First-principles data

InMgLi2 [No. 225] by r2SCAN → unscreened plasma frequency 6.78 eV, rms electron group velocity at EF 10.7 ×10⁵ m/s, ρλ 11.6 ×10⁻¹⁶ Ω m²
AuCuTi [No. 107] by r2SCAN → unscreened plasma frequency 2.58 eV, rms electron group velocity at EF 3.29 ×10⁵ m/s, ρλ 25.0 ×10⁻¹⁶ Ω m², ωp,min 1.68 eV, ωp,max 2.93 eV, figure of merit ρλ along the optimal transport axis 19.1 ×10⁻¹⁶ Ω m²
AlGaAu2Sr [No. 129] by r2SCAN → unscreened plasma frequency 5.16 eV, rms electron group velocity at EF 7.18 ×10⁵ m/s, ρλ 13.6 ×10⁻¹⁶ Ω m², ωp,min 3.29 eV, ωp,max 5.88 eV, figure of merit ρλ along the optimal transport axis 10.6 ×10⁻¹⁶ Ω m²
Au3Sr4Ge [No. 25] by r2SCAN → unscreened plasma frequency 3.02 eV, rms electron group velocity at EF 3.72 ×10⁵ m/s, ρλ 22.8 ×10⁻¹⁶ Ω m², ωp,min 2.25 eV, ωp,max 3.52 eV, figure of merit ρλ along the optimal transport axis 16.1 ×10⁻¹⁶ Ω m²
InPt5P [No. 123] by r2SCAN → unscreened plasma frequency 3.47 eV, rms electron group velocity at EF 6.36 ×10⁵ m/s, ρλ 29.1 ×10⁻¹⁶ Ω m², ωp,min 3.24 eV, ωp,max 3.90 eV, figure of merit ρλ along the optimal transport axis 22.3 ×10⁻¹⁶ Ω m²
CuHf6C4 [No. 63] by r2SCAN → unscreened plasma frequency 2.43 eV, rms electron group velocity at EF 3.21 ×10⁵ m/s, ρλ 29.1 ×10⁻¹⁶ Ω m², ωp,min 1.84 eV, ωp,max 3.12 eV, figure of merit ρλ along the optimal transport axis 19.3 ×10⁻¹⁶ Ω m²
Al10Ag2La [No. 69] by r2SCAN → unscreened plasma frequency 6.15 eV, rms electron group velocity at EF 8.50 ×10⁵ m/s, ρλ 11.7 ×10⁻¹⁶ Ω m², ωp,min 4.70 eV, ωp,max 7.43 eV, figure of merit ρλ along the optimal transport axis 8.43 ×10⁻¹⁶ Ω m²
Au4Pd5Fe [No. 123] by r2SCAN → unscreened plasma frequency 5.42 eV, rms electron group velocity at EF 6.09 ×10⁵ m/s, ρλ 11.3 ×10⁻¹⁶ Ω m², ωp,min 4.16 eV, ωp,max 5.95 eV, figure of merit ρλ along the optimal transport axis 9.02 ×10⁻¹⁶ Ω m²
CuMn2Sr2As2O2 [No. 119] by r2SCAN → unscreened plasma frequency 2.42 eV, rms electron group velocity at EF 5.25 ×10⁵ m/s, ρλ 46.1 ×10⁻¹⁶ Ω m², ωp,min 0.60 eV, ωp,max 2.93 eV, figure of merit ρλ along the optimal transport axis 31.5 ×10⁻¹⁶ Ω m²
Ga3AgSr2 [No. 69] by r2SCAN → unscreened plasma frequency 3.34 eV, rms electron group velocity at EF 5.15 ×10⁵ m/s, ρλ 25.7 ×10⁻¹⁶ Ω m², ωp,min 2.16 eV, ωp,max 3.86 eV, figure of merit ρλ along the optimal transport axis 20.7 ×10⁻¹⁶ Ω m²
Ca12MgPd5 [Immm] by r2SCAN → unscreened plasma frequency 2.70 eV, rms electron group velocity at EF 3.52 ×10⁵ m/s, ρλ 25.6 ×10⁻¹⁶ Ω m², ωp,min 2.64 eV, ωp,max 2.80 eV, figure of merit ρλ along the optimal transport axis 24.0 ×10⁻¹⁶ Ω m²
VMnS3 [No. 11] by r2SCAN → unscreened plasma frequency 1.32 eV, rms electron group velocity at EF 1.97 ×10⁵ m/s, ρλ 58.1 ×10⁻¹⁶ Ω m², ωp,min 0.69 eV, ωp,max 1.87 eV, figure of merit ρλ along the optimal transport axis 29.4 ×10⁻¹⁶ Ω m²